With r2SCAN, we obtain for Y10Si3Sb3 (P-62m) a formation energy of -0.92 eV per atom.
Calculations on monoclinic LaSe2F (Pm) with r2SCAN+rVV10 yield a formation energy of -2.43 eV per atom.
With r2SCAN+rVV10, we obtain for Cs2ReBr2Cl4 (I4/mmm) a formation energy of -1.57 eV per atom.
Calculations on Y5As4Se (Immm) with r2SCAN yield a formation energy of -1.91 eV per atom.